Mg2Hg (Pnma, orthorhombic) by r2SCAN → mean Bader charge (Mg) 1.46 e, mean Bader charge (Hg) -2.92 e
Hf2AlB6 (P6/mmm, hexagonal) by r2SCAN → mean Bader charge (Hf) 1.66 e, mean Bader charge (Al) 2.35 e, mean Bader charge (B) -0.95 e
Mg3Rh3In (R-3m, rhombohedral) by r2SCAN → mean Bader charge (Mg) 1.55 e, mean Bader charge (Rh) -1.65 e, mean Bader charge (In) 0.30 e
ZrRuTe (F-43m, cubic) by r2SCAN → mean Bader charge (Zr) 1.55 e, mean Bader charge (Ru) -1.05 e, mean Bader charge (Te) -0.50 e
Cs2In2Br5 (Ima2, orthorhombic) by r2SCAN+rVV10 → mean Bader charge (Cs) 0.87 e, mean Bader charge (In) 0.88 e, mean Bader charge (Br) -0.70 e
C15H9BrClN2O3Re (P-1, triclinic) by r2SCAN+rVV10 → mean Bader charge (Cl) -0.24 e
KNa3Th2Te6 (C2/m) by r2SCAN+rVV10 → mean Bader charge (K) 0.77 e, mean Bader charge (Na) 0.86 e, mean Bader charge (Th) 2.05 e, mean Bader charge (Te) -1.24 e
Hf2Pd9Bi (P4/mmm) by r2SCAN → mean Bader charge (Hf) 1.85 e, mean Bader charge (Pd) -0.47 e, mean Bader charge (Bi) 0.56 e
La3In3Ga (C2/m, monoclinic) by r2SCAN → mean Bader charge (La) 1.29 e, mean Bader charge (In) -1.03 e, mean Bader charge (Ga) -0.80 e
Y3Pt8Ag (R3m) by r2SCAN → mean Bader charge (Y) 1.83 e, mean Bader charge (Pt) -0.69 e, mean Bader charge (Ag) 0.02 e
Rb2TiI4F2 (C2/m) by r2SCAN+rVV10 → mean Bader charge (Rb) 0.85 e, mean Bader charge (Ti) 2.06 e, mean Bader charge (I) -0.59 e, mean Bader charge (F) -0.71 e
Tl2PbNp3O12 (C2/m, monoclinic) by r2SCAN+U → mean Bader charge (Tl) 0.85 e, mean Bader charge (Pb) 1.50 e, mean Bader charge (Np) 2.93 e, mean Bader charge (O) -1.00 e
La2NiZrS5 (Cmc21) by r2SCAN → mean Bader charge (La) 1.87 e, mean Bader charge (Ni) 0.26 e, mean Bader charge (Zr) 1.99 e, mean Bader charge (S) -1.20 e
Ti3CoPt (P21/m) by r2SCAN → mean Bader charge (Ti) 1.22 e, mean Bader charge (Co) -1.21 e, mean Bader charge (Pt) -2.44 e
Ba3MgAg (Cmcm) by r2SCAN → mean Bader charge (Ba) 0.81 e, mean Bader charge (Mg) -1.00 e, mean Bader charge (Ag) -1.44 e
Na4TlCu3F12 (Im-3, cubic) by r2SCAN+U → mean Bader charge (Na) 0.90 e, mean Bader charge (Tl) 0.88 e, mean Bader charge (Cu) 1.44 e, mean Bader charge (F) -0.73 e